TlAg3TiSe4 in No. 215 by DFT-HSE06 -> theoretical least direct gap 2.69 eV
Ca2Au2BiSb in P3m1 by DFT-r2SCAN -> density 8.79 g/cm³, energy above competing phases 30 meV/atom, cohesive energy 3.48 eV/atom, states at Fermi level 0.03 per eV per atom
Li2ZnGa in No. 216 by DFT-r2SCAN -> ratio of the second-greatest to the greatest of the three principal plasma energies 1
ThCo2Si2 in I4/mmm by r²SCAN+rVV10 -> share of sunlight that a flat surface absorbs 51 %, plasmonic quality −ε1/ε2 at 633 nm 0.00, reflectance at 633 nm 41 %